Within AMSET without the carriers' screening of phonons (r2SCAN's bands fitted to HSE06's, with spin-orbit coupling), PdBi2O4 (P4/ncc) is found to have a thermoelectric power from AMSET for 10¹⁹ holes/cm³ at 600 K of 534 uV/K, an inverse hole lifetime due to polar phonons in the impurity-free crystal at 600 K of 401.4 per ps and a p-type conductivity at p = 10¹⁹ cm⁻³ and 600 K (AMSET) of 5 S/cm.

ordered CdSe0.2S0.8 (I-4) (temperature: 600, bands: hse06, carriers: holes, doping: 19) was studied in AMSET without the carriers' screening of phonons (r2SCAN's bands fitted to HSE06's, with spin-orbit coupling), where its thermoelectric power from AMSET for 10¹⁹ holes/cm³ at 600 K equals 456 uV/K, its AMSET power factor S²σ at optimal hole doping at 600 K equals 12.0 μW/(cm K²), its maximum p-type power factor along the best axis at 600 K from AMSET equals 12.3 μW/(cm K²), its AMSET p-type PF_best/PF_worst at 600 K and the optimal doping for the best axis equals 1.0 and its dimensionless figure of merit at 600 K, optimized over hole concentration, for an assumed phonon thermal conductivity equals 0.45.

ordered Ga0.5Al0.5N (Pna2_1) (temperature: 600, bands: hse06, carriers: holes, doping: 19) was studied in AMSET without the carriers' screening of phonons (r2SCAN's bands fitted to HSE06's, with spin-orbit coupling), where its thermoelectric power from AMSET for 10¹⁹ holes/cm³ at 600 K equals 483 uV/K, its AMSET power factor S²σ at optimal hole doping at 600 K equals 11.0 μW/(cm K²), its maximum p-type power factor along the best axis at 600 K from AMSET equals 11.5 μW/(cm K²), its AMSET p-type PF_best/PF_worst at 600 K and the optimal doping for the best axis equals 1.1 and its dimensionless figure of merit at 600 K, optimized over hole concentration, for an assumed phonon thermal conductivity equals 0.47.

ZnCu2SiSe2S2 (P1) (temperature: 600, bands: hse06, carriers: holes, doping: 19) was studied in AMSET without the carriers' screening of phonons (r2SCAN's bands fitted to HSE06's, with spin-orbit coupling), where its thermoelectric power from AMSET for 10¹⁹ holes/cm³ at 600 K equals 462 uV/K, its AMSET power factor S²σ at optimal hole doping at 600 K equals 15.4 μW/(cm K²), its maximum p-type power factor along the best axis at 600 K from AMSET equals 19.2 μW/(cm K²), its AMSET p-type PF_best/PF_worst at 600 K and the optimal doping for the best axis equals 1.4 and its dimensionless figure of merit at 600 K, optimized over hole concentration, for an assumed phonon thermal conductivity equals 0.57.

Within AMSET without the carriers' screening of phonons (r2SCAN's bands fitted to HSE06's, with spin-orbit coupling), InScS3 (Fddd) (temperature: 600, bands: hse06, carriers: holes, doping: 19) is found to have a thermoelectric power from AMSET for 10¹⁹ holes/cm³ at 600 K of 497 uV/K, an AMSET power factor S²σ at optimal hole doping at 600 K of 7.4 μW/(cm K²), a maximum p-type power factor along the best axis at 600 K from AMSET of 8.3 μW/(cm K²), an AMSET p-type PF_best/PF_worst at 600 K and the optimal doping for the best axis of 1.2 and a dimensionless figure of merit at 600 K, optimized over hole concentration, for an assumed phonon thermal conductivity of 0.35.

Zn2TeS (I-42d) (temperature: 600, bands: hse06, carriers: holes, doping: 19) was studied in AMSET without the carriers' screening of phonons (r2SCAN's bands fitted to HSE06's, with spin-orbit coupling), where its thermoelectric power from AMSET for 10¹⁹ holes/cm³ at 600 K equals 381 uV/K, its AMSET power factor S²σ at optimal hole doping at 600 K equals 9.2 μW/(cm K²), its maximum p-type power factor along the best axis at 600 K from AMSET equals 11.4 μW/(cm K²), its AMSET p-type PF_best/PF_worst at 600 K and the optimal doping for the best axis equals 1.5 and its dimensionless figure of merit at 600 K, optimized over hole concentration, for an assumed phonon thermal conductivity equals 0.36.

AlGa2N3 (Cmc2_1) (temperature: 600, bands: hse06, carriers: holes, doping: 19) was studied in AMSET without the carriers' screening of phonons (r2SCAN's bands fitted to HSE06's, with spin-orbit coupling), where its thermoelectric power from AMSET for 10¹⁹ holes/cm³ at 600 K equals 483 uV/K, its AMSET power factor S²σ at optimal hole doping at 600 K equals 11.4 μW/(cm K²), its maximum p-type power factor along the best axis at 600 K from AMSET equals 12.0 μW/(cm K²), its AMSET p-type PF_best/PF_worst at 600 K and the optimal doping for the best axis equals 1.1 and its dimensionless figure of merit at 600 K, optimized over hole concentration, for an assumed phonon thermal conductivity equals 0.50.

Within AMSET without the carriers' screening of phonons (r2SCAN's bands fitted to HSE06's, with spin-orbit coupling), Sr3GeBr2 (C2/m) (temperature: 600, bands: hse06, carriers: holes, doping: 19) is found to have a thermoelectric power from AMSET for 10¹⁹ holes/cm³ at 600 K of 456 uV/K, an AMSET power factor S²σ at optimal hole doping at 600 K of 2.5 μW/(cm K²), a maximum p-type power factor along the best axis at 600 K from AMSET of 3.9 μW/(cm K²), an AMSET p-type PF_best/PF_worst at 600 K and the optimal doping for the best axis of 91.1 and a dimensionless figure of merit at 600 K, optimized over hole concentration, for an assumed phonon thermal conductivity of 0.15.

BeCu2GeTe4 (I-4) was studied in AMSET without the carriers' screening of phonons (r2SCAN's bands fitted to HSE06's, with spin-orbit coupling), where its thermoelectric power from AMSET for 10¹⁹ holes/cm³ at 600 K equals 337 uV/K and its inverse hole lifetime due to polar phonons in the impurity-free crystal at 600 K equals 13.5 per ps.

ordered Mg0.5Zn0.5S (I-42d) (temperature: 600, bands: hse06, carriers: holes, doping: 19) was studied in AMSET without the carriers' screening of phonons (r2SCAN's bands fitted to HSE06's, with spin-orbit coupling), where its thermoelectric power from AMSET for 10¹⁹ holes/cm³ at 600 K equals 521 uV/K, its AMSET power factor S²σ at optimal hole doping at 600 K equals 13.6 μW/(cm K²), its maximum p-type power factor along the best axis at 600 K from AMSET equals 14.4 μW/(cm K²), its AMSET p-type PF_best/PF_worst at 600 K and the optimal doping for the best axis equals 1.1 and its dimensionless figure of merit at 600 K, optimized over hole concentration, for an assumed phonon thermal conductivity equals 0.53.

ordered Mg0.5Hg0.5Te (I-42d) (temperature: 600, bands: hse06, carriers: holes, doping: 19) was studied in AMSET without the carriers' screening of phonons (r2SCAN's bands fitted to HSE06's, with spin-orbit coupling), where its thermoelectric power from AMSET for 10¹⁹ holes/cm³ at 600 K equals 398 uV/K, its AMSET power factor S²σ at optimal hole doping at 600 K equals 8.5 μW/(cm K²), its maximum p-type power factor along the best axis at 600 K from AMSET equals 9.2 μW/(cm K²), its AMSET p-type PF_best/PF_worst at 600 K and the optimal doping for the best axis equals 1.1 and its dimensionless figure of merit at 600 K, optimized over hole concentration, for an assumed phonon thermal conductivity equals 0.38.